DFT results

Compound	Symmetry	Case	Method	Remark	Result
monoclinic hafnium(IV) oxide	P2_1/c, monoclinic	substitutional Ba impurity at the Hf site, total magnetic moment 1 μB for q = +1 and 0 μB for q = 0	DD-r2SCAN	the host also self-traps holes; from an extrapolated curve; such barriers missed their lab check, and real ones can be far lower	classical hole-capture energy barrier from the crossing of the configuration-coordinate curves, initial charge 0 0.00 eV; Eb (Marcus), hole capture, q = 0 0.00 eV
isolated neutral Be–Ti atom pair	-	lowest electronic state found, head-on collision, vs. center-of-mass energy	scalar-relativistic ωB97M-V	not checked against measurements	internuclear separation at closest approach for E = 1 eV 1.851 Å; internuclear separation at closest approach for E = 3 eV 1.548 Å; internuclear separation at closest approach for E = 10 eV 1.151 Å; internuclear separation at closest approach for E = 30 eV 0.914 Å; internuclear separation at closest approach for E = 100 eV 0.678 Å; internuclear separation at closest approach for E = 300 eV 0.4599 Å
amorphous In-Ga-Zn oxide (In:Ga:Zn = 1:3:2)	-	O atom (bonded to 1 In and 2 Ga; 3.30 Å from the defect) at an O vacancy holding one H (charge +1; as H on metal; the missing O was bonded to 2 Ga and 1 Zn; nearest metals Ga at 1.7 Å, Zn at 1.9 Å, Ga at 2.1 Å, Ga at 2.9 Å and In at 3.5 Å)	HSE06 on r2SCAN geometries	such values missed their lab check; a learned potential made the glass	nuclear quadrupole coupling constant C_Q of ¹⁷O 4.73 MHz
free-standing Hf0.5Zr0.5O2 slab (parent phase: non-polar orthorhombic Pbcn, orientation: (001), cation layers: 6)	-	hkl relative to a 5.0 Å × 5.7 Å × 5.2 Å cell, alternating Hf and Zr cation planes, each surface covered with 1 H2O per 28 Å² cell	r2SCAN+rVV10	not checked against measurements	mean bond length in cation plane 1 from each surface, averaged over both sides 2.061 Å; mean bond length in cation plane 2 from each surface, averaged over both sides 2.086 Å; mean bond length in cation plane 3 from each surface, averaged over both sides 2.090 Å
(2×1)-reconstructed Si(100) with one H on every dimer atom after H→F exchange of 5.1 per nm²	-	1.18 nm^2 surface supercell	r2SCAN+rVV10	from a provisional projection	ICOHP_avg,before of retained Si–Si back bonds for surface Si that ends up bonded to 1 added F -5.35 eV; avg. ICOHP (Si–Si back bonds, intact), after modification, surface Si bound to 1 added F -5.49 eV
wurtzite gallium mononitride	-	vacancy–H defect pair (V_{Ga}–H_{i}), charge -2, atom: Ga with 4 N at 1.86 to 2.00 Å, 3.1 Å from the defect	r2SCAN ΔSCF	such values missed their lab check, which had only other elements	Ga 2p XPS chemical shift relative to the defect-free host -1.10 eV; initial-state component of the gallium 2p XPS chemical shift, referenced to the defect-free host -1.10 eV; ΔEB(Ga 2p) due to final-state effects (vs. the pristine host) 0.00 eV
aqueous conversion of [Co(C2H4NO2)(OH)(H2O)3] (octahedral, quartet, ligand bound by 1 amine N and 1 carboxyl O) to [Co(C2H4NO2)(OH)(H2O)2] (trigonal bipyramidal, quartet, ligand bound by 1 amine N and 1 carboxyl O)	-	balanced by liquid water; ligand, in any protonation state: glycinate	LC-ωPBE-D3(BJ)/SMD//B3LYP-D4 with no outer waters	not checked against measurements	standard Gibbs energy change at 25 °C -6.8 kJ mol⁻¹
F⁻ attack on SiF3-CH2SiH3 (a cluster representing SiC or SiCO) with Si–C cleavage in water	-	associative attack at 1 molar etchant, with 3 more water molecules included explicitly	DLPNO-CCSD(T)/CBS//B3LYP-D4 plus ωB97M-V/SMD solvation	this method missed its lab check	ΔG‡ at 25 °C (maximum rise in G from the reactants or any prior minimum) 131.0 kJ mol⁻¹; log10 of the Eyring rate constant per bond (s⁻¹) at 25 °C and 1 M etchant -10.2